crystal & system & method & remark & reactive adsorption energy E_ads vs. gas-phase adsorbate (more negative = stronger binding) [eV] \\
\hline
GaMe3 adsorbed on bare monoclinic WO3(001) & coverage 0.92 per nm², reacted: split into GaC2H6 (on O) and CH3 (on O), 1 Ga-C bond opened & rev-vdW-DF2//r2SCAN+rVV10 & not checked against measurements; electrons probably enter the slab's conduction band, so it's sensitive to the cell and method; other products may be lower & -1.73 \\